We ran r²SCAN+rVV10 on the reaction Si-H* + GaMe3 → Si-GaMe2* + CH4 (ligand exchange on a hydrogen-ended surface) on H-terminated Si(111) (one H per surface Si atom) (1.15 nm² supercell) (remark: its k-points omit Γ, so the gap may be too wide) and found that its energy of the slab's lowest unoccupied state relative to the vacuum level after reaction and removal of any gas-phase product is -3.39 eV.

We ran HSE06-D3(BJ)//r²SCAN+rVV10 on the reaction O-TaCl4* + H → O-TaCl3* + HCl (ligand's removal by a hydrogen atom; following O-H* + TaCl5 → O-TaCl4* + HCl; the grafted Ta is bonded to one O and one OH of the surface) on α-cristobalite SiO2(101) with a single-silanol surface concentration of 4.9 × 10¹⁴ cm⁻² (1.63 nm² supercell) and found that its energy of the slab's lowest unoccupied state relative to the vacuum level after reaction and removal of any gas-phase product is -3.15 eV.

We ran HSE06-D3(BJ)//r²SCAN+rVV10 on the etch step (*Ge)3GeH + H2O(g) → (*Ge)3Ge(OH) + H2(g) (H2O replacing H) on Ge(111), with one H on each top Ge atom (1.25 nm² cell) (remark: its k-points omit Γ, so the gap may be too wide) and found that its slab LUMO energy vs. vacuum after reaction, with any gas-phase product removed is -3.12 eV.

When the reaction H2O(g) + H* → OH* + H2(g) (exchange with a surface group; the molecule's H atom bonds to the surface group's H atom, and the rest of the molecule stays on the surface) at a surface Ga atom on otherwise clean GaN(11-20) (1.14 nm² supercell) is calculated with r²SCAN+rVV10 (remark: its k-points omit Γ, so the gap may be too wide), the energy of the slab's lowest unoccupied state relative to the vacuum level after reaction and removal of any gas-phase product is -3.37 eV.

We ran HSE06-D3(BJ)//r²SCAN+rVV10 on the etch step (*Ge)(*GeH)(*Si)Si(OH) + HCl(g) → (*Ge)(*GeH)(*Si)SiCl + H2O(g) (HCl replacing OH) on Si0.5Ge0.5(100) with coadsorbed OH (on every dimer Si) and H (on every dimer Ge) in an alternating-side pattern along the row (Si site, nearest neighbors before the step: O 1.66 Å, Si 2.36 Å, Ge 2.40 Å, Ge 2.47 Å, bond broken: 1.66 Å, cell area: 1.22 nm²) (remark: its k-points omit Γ, so the gap may be too wide; one random arrangement of the alloy) and found that its slab LUMO energy vs. vacuum after reaction, with any gas-phase product removed is -3.30 eV.

When the reaction NH2* + H* → NH3(g) (recombinative desorption) at an adatom and the nearest rest atom (N-H and Al-NH2) on otherwise H-covered AlN(0001)-2×2 with N adatoms (1.00 nm² cell) is calculated with r²SCAN+rVV10 (remark: its k-points omit Γ, so the gap may be too wide), the energy of the slab's lowest unoccupied state relative to the vacuum level after reaction and removal of any gas-phase product is -2.73 eV.